Computed values

crystal	space group	system	theory	remark	result
tetragonal dimanganese boride	I4/mcm, #140	cobalt atom occupying a manganese lattice site (CoMn), site fraction 1/16	HSE	doubtful	net spin magnetisation per cell 41.28 μB
monoclinic KTeOF3	P21, #4	bismuth atom occupying a tellurium lattice site (BiTe), site fraction 1/4	GGA-PBEsol	-	net spin magnetisation per cell 1 μB; largest on-site spin moment 0.835 μB
trigonal Pd2MnO6	P-31m, #162	neutral palladium vacancy (VPd), simulation box of 27 atoms	PBEsol+SOC	-	net spin magnetisation per cell 5.003 μB; largest on-site spin moment 2.000 μB; maximum absolute m_orb over all atomic sites 0.020 μB
rhombohedral ZnHgCd4Te6	R3, #146	bismuth atom occupying a tellurium lattice site (BiTe) (next to 4 Cd), site fraction 1/12	DFT-LDA	doubtful	net spin magnetisation per cell 0.445 μB; largest on-site spin moment 0.073 μB
tetragonal MoFr2OCl5	I4mm, #107	neutral oxygen vacancy (VO), simulation box of 36 atoms	GGA-PBEsol	doubtful: the cell isn't fully relaxed	net spin magnetisation per cell 5.925 μB; largest on-site spin moment 1.951 μB
β-nickel(II) oxalate	-	neutral nickel vacancy (VNi), simulation box of 28 atoms	GGA-PBEsol	not the ground state	net spin magnetisation per cell 4 μB; largest on-site spin moment 1.197 μB
rock-salt KCl	Fm-3m	neutral K vacancy, 32-atom cell	DFT-LDA	doubtful: the moment doesn't fit the electron count, so bands are partly filled on this k-mesh	net spin magnetisation per cell 0.855 μB; largest on-site spin moment 0.113 μB
orthorhombic BiIn2RuO8	Cmmm, #65	neutral oxygen vacancy (VO) (next to 1 Bi, 1 In and 1 Ru), simulation box of 24 atoms	HISS	doubtful: the cells may be in different spin or electronic states, so their differences needn't come from the stated change	net spin magnetisation per cell 4.667 μB; largest on-site spin moment 1.852 μB
triclinic AgBaF5	P-1, #2	oxygen atom occupying a fluorine lattice site (OF) (site 2 of 5), site fraction 1/20	mBEEF	-	net spin magnetisation per cell 1 μB; largest on-site spin moment 0.825 μB
tetragonal Cr2MgTe4	I41/amd, #141	zinc atom occupying a chromium lattice site (ZnCr), site fraction 1/8	optB86b-vdW+U	doubtful: the moment doesn't fit the electron count, so bands are partly filled on this k-mesh	net spin magnetisation per cell 20.78 μB; largest on-site spin moment 3.450 μB
rhombohedral AuBa2O2Br	R-3m, #166	sulfur atom occupying a bromine lattice site (SBr), site fraction 1/4	vdW-DF2	-	net spin magnetisation per cell 0.998 μB; largest on-site spin moment 0.132 μB
rhombohedral perovskite lanthanum chromium oxide	-	tin atom occupying a chromium lattice site (SnCr), site fraction 1/8	GGA-PBEsol	doubtful: the moment doesn't fit the electron count, so bands are partly filled on this k-mesh	net spin magnetisation per cell 3.292 μB; largest on-site spin moment 2.683 μB
SnSi2	P2/m	N substituting for Si (site 2 of 4), 1 in 16	r2SCAN+D3(BJ)-ATM	doubtful: the moment doesn't fit the electron count, so bands are partly filled on this k-mesh	net spin magnetisation per cell 0.696 μB; largest on-site spin moment 0.220 μB
cubic AlCoMn2	F-43m, #216	palladium atom occupying an aluminum lattice site (PdAl), site fraction 1/8	r2SCAN+rVV10	doubtful: the moment doesn't fit the electron count, so bands are partly filled on this k-mesh	net spin magnetisation per cell 61.59 μB; largest on-site spin moment 3.538 μB
orthorhombic indium orthovanadate	Pnc2, #30	neutral indium-on-vanadium antisite (In_{V}), simulation box of 24 atoms	MN15-L	-	net spin magnetisation per cell 2 μB; largest on-site spin moment 0.292 μB
rhombohedral TlScK2I6	R3, #146	tellurium atom occupying an iodine lattice site (TeI) (site 2 of 2), site fraction 1/24	r2SCAN+D3(BJ)-ATM	-	net spin magnetisation per cell 1 μB; largest on-site spin moment 0.524 μB
cubic trihafnium tetranitride	I-43d, #220	nickel atom occupying a hafnium lattice site (NiHf), site fraction 1/12	BEEF-vdW	doubtful: the moment doesn't fit the electron count, so bands are partly filled on this k-mesh	net spin magnetisation per cell 1.399 μB; largest on-site spin moment 0.734 μB
orthorhombic silicon(II) chloride	Pnma, #62	neutral silicon-on-chlorine antisite (SiCl) (site 1 of 2), simulation box of 24 atoms	GGA-PBEsol	-	net spin magnetisation per cell 1.003 μB; largest on-site spin moment 0.250 μB
Ta2O5	Cmmm	Mn substituting for Ta, 1 in 12	r²SCAN	-	net spin magnetisation per cell 2 μB; largest on-site spin moment 2.312 μB
tetragonal Ag3CrS4	I-42m, #121	neutral sulfur vacancy (VS), simulation box of 32 atoms	HISS	-	net spin magnetisation per cell 6 μB; largest on-site spin moment 2.620 μB
cubic AuCo4Sc	F-43m, #216	gallium atom occupying a gold lattice site (GaAu), site fraction 1/4	vdW-DF2	doubtful	net spin magnetisation per cell 20.48 μB
hexagonal TaMo2TiS8	P-6m2, #187	rhenium atom occupying a molybdenum lattice site (ReMo), site fraction 1/6	EV93	doubtful	net spin magnetisation per cell 0.002 μB
monoclinic rubidium tetrachloroaurate(III)	C2/c, #15	selenium atom occupying a chlorine lattice site (SeCl) (4-fold site), site fraction 1/24	TM	-	net spin magnetisation per cell 1 μB; largest on-site spin moment 0.526 μB
trigonal Rb2FrBr3	P-3m1, #164	neutral bromine vacancy (VBr) (next to 3 Fr and 3 Rb), simulation box of 24 atoms	GGA-PBEsol	doubtful: the moment doesn't fit the electron count, so bands are partly filled on this k-mesh	net spin magnetisation per cell 0.897 μB; largest on-site spin moment 0.015 μB
cubic strontium scandate	Fd-3m, #227	neutral strontium vacancy (VSr), simulation box of 56 atoms	HSE	-	net spin magnetisation per cell 2 μB
monoclinic AlGa6P3As4	Cm, #8	titanium atom occupying a gallium lattice site (TiGa) (site 3 of 6), site fraction 1/18	HSE	-	net spin magnetisation per cell 1 μB; largest on-site spin moment 0.861 μB
monoclinic Ga4CaO7	C2/c, #15	carbon atom occupying an oxygen lattice site (CO) (site 1 of 4), site fraction 1/14	r²SCAN	-	net spin magnetisation per cell 2 μB; largest on-site spin moment 1.088 μB
Bi2SiO5	Cmc21	Sb substituting for Si, 1 in 4	TASK	-	net spin magnetisation per cell 0.996 μB; largest on-site spin moment 0.228 μB
B8 barium monoxide	-	lutetium atom occupying a barium lattice site (LuBa), with 12.5% lutetium	r²SCAN	doubtful	net spin magnetisation per cell 0.357 μB; largest on-site spin moment 0.017 μB
InAl5P3Sb3	P3m1	neutral Sb vacancy (site 1 of 3), 48-atom cell	BEEF-vdW	doubtful	net spin magnetisation per cell 0.333 μB; largest on-site spin moment 0.033 μB
monoclinic SnGaMgN3	Cc, #9	neutral magnesium-on-tin antisite (MgSn), simulation box of 36 atoms	MS-B86bl	doubtful: the moment doesn't fit the electron count, so bands are partly filled on this k-mesh	net spin magnetisation per cell 1.887 μB; largest on-site spin moment 0.470 μB
beta-aluminium titanate	-	molybdenum atom occupying a titanium lattice site (MoTi), site fraction 1/6	MS0	-	net spin magnetisation per cell 1.999 μB; largest on-site spin moment 1.606 μB